Task: estimate the MACE-MPA-0 (machine-learned potential) result for Mg$_{3}$Ga$_{2}$O$_{6}$ (R3m, no. 160).
Answer: frequency of the lowest Γ-point optical mode (negative values denote imaginary frequencies) 61.70 cm⁻¹

Task: estimate the optB88-vdW result for tungstia (P$\bar{4}$2$_{1}$m, no. 113) (uniaxially strained by -0.8% along [001]) (remark: doubtful).
Answer: harmonic mean of the directional hole effective masses 1.702 m₀

Task: estimate the r²SCAN result for Ti$_{6}$Si$_{2}$BC (C2/m, no. 12) (-1% (001) biaxial strain).
Answer: longest Si–X distance (X = first-shell neighbor) 3.313 Å and ε$_{zz}$ (z normal to the (001) plane) 0.555 %

Task: estimate the HSE result for Ca2ScAgS4 (P2/m) (+2.4% uniaxial strain along [100]).
Answer: cell volume per atom 21 Å^3/atom

Q: What does r²SCAN+D3(BJ) give for Al2STe2 (Imm2)?
A: The harmonic mean of the directional hole effective masses is 0.619 m₀.

Q: What does HSE give for dithallium pentasulfide (C2/m, no. 12) (in the Tl$_{2}$Se$_{5}$ lattice)?
A: The calculated E$_{g}$ (direct) is 1.532 eV.

Q: What does PET-OMat-S (machine-learned potential) give for Al$_{4}$N$_{2}$PAs (R3m, no. 160) (+1.2% (11$\bar{2}$0) biaxial strain)?
A: The cell volume per atom is 16 Å^3/atom.

Task: estimate the DD-RSH-CAM result for Na$_{2}$TlNbO$_{4}$ (I$\bar{4}$2m, no. 121).
Answer: calculated E$_{g}$ (direct) 5.866 eV

Task: estimate the HSE result for Pb$_{3}$Mg$_{2}$Se$_{5}$ (R$\bar{3}$m, no. 166) (+2% (11$\bar{2}$0) biaxial strain).
Answer: unit-cell parameter a 4.190 Å, length of lattice vector c 52.76 Å, D$_{calc}$ 6.740 g/cm^3, avg. NN distance r$_{NN}$ 2.922 Å, d$_{min}$(Se–first shell) 2.786 Å and longest Se–X distance (X = first-shell neighbor) 3.096 Å

Task: estimate the r²SCAN+rVV10 result for BaAl2Ga2O7 (P63/m) (at 4.5 GPa).
Answer: m$_{e}$* 0.40 m₀

Task: estimate the r²SCAN result for LaPtPb$_{2}$Si (I4mm, no. 107) (uniaxially strained by +1.2% along [110]).
Answer: mean density of states in a window of roughly ±0.2 eV centred on E$_{F}$ 0.270 states/eV per atom, E$_{strained}$ − E$_{unstrained}$ 0.822 meV per atom and axial stress under uniaxial loading (tensile positive) 0.784 GPa

Q: What does HSE give for Cd2Hg2ZnSe5 (I-4m2) (+2% uniaxial strain along [001])?
A: The unit-cell parameter a is 4.245 Å, the length of lattice vector c is 31.15 Å, the D$_{calc}$ is 6.426 g/cm^3, the avg. NN distance r$_{NN}$ is 2.617 Å, the d$_{min}$(Zn–first shell) is 2.510 Å and the longest Zn–X distance (X = first-shell neighbor) is 2.510 Å.